Simulation summary

r²SCAN+rVV10 predicts that TiF₄ (titanium tetrafluoride) (space group P2₁/c) has a V_zz(Ti) of -2.42 ×10²¹ V/m², a (V_xx − V_yy)/V_zz at the Ti site of 0.40, an absolute value of the nuclear quadrupole coupling constant of titanium of 14.4 MHz and a Ti NQR frequency ν_NQR (highest line) of 3.04 MHz.
r2SCAN meta-GGA gives RbAcGeO4 (space group P21/m) an average volume of rubidium atoms by Bader partitioning of 28.1 Å³, an average volume of actinium atoms by Bader partitioning of 22.4 Å³, an average volume of germanium atoms by Bader partitioning of 8.2 Å³ and an average volume of oxygen atoms by Bader partitioning of 18.2 Å³.